Q: What does PBE give for TiAl (P-6m2) (+1.6% biaxial strain in the (11-20) plane, other dimensions held)?
A: The lowest optical phonon at the zone centre (negative if imaginary) is 165.2 cm⁻¹.

Task: estimate the LDA result for Ge9Si (R3m) (+2% uniaxial strain along [11-20], other dimensions held).
Answer: energy relative to the unstrained cell 3.969 meV/atom and uniaxial stress, positive in tension 2.839 GPa

Q: What does PET-OMat-S (machine-learned potential) give for N3 Sc2 Y1 (C2/m)?
A: The bulk modulus is 175 GPa.

Task: estimate the PBE result for Nb1 O9 Ru2 Sr3 (Cmmm) (biaxial ε∥ = +1%, (001) plane).
Answer: density of states within about 0.4 eV of the Fermi level 0.370 states/eV per atom, spin polarisation near the Fermi level -33.28 %, largest spin moment on one atom 0.980 μB, energy relative to the unstrained cell 2.634 meV/atom and mean in-plane stress, positive in tension 3.395 GPa

Task: estimate the PBE+D3(BJ) result for cinnabar (mercury(II) sulfide) (biaxial ε∥ = -2%, (0001) plane).
Answer: hole mass (harmonic mean over directions) 1.318 m_e, energy relative to the unstrained cell 2.513 meV/atom and mean in-plane stress, positive in tension -0.849 GPa

Task: estimate the SevenNet-0 (machine-learned potential) result for BiAs (bismuth arsenide) (R3m).
Answer: volume 29 Å³/atom

Task: estimate the PBEsol result for Cd1 Ni2 O4 (Fd-3m).
Answer: volume 11 Å³/atom

Task: estimate the PBE+D3(BJ) result for Hf2P3I3 (Pm).
Answer: density of states within about 0.2 eV of the Fermi level 0.181 states/eV per atom